[r2SCAN+rVV10] Si(100)-(2×1), with one Br on each dimer atom, etch step F2(g) → F (on a further Br) + F (on the site's neighbour Br), with the surface's Si-Br parted (the first reaction of F2 near the Si-Si back bond of (*Si)2SiBr2; once the site has reacted with 1 Br2), 1.18 nm² cell (remark: includes the strain of a crowded layer; one ligand starts as a bridge to another atom): change in outward dipole moment per cell from the initial surface to the adsorbed products = -0.74 e Å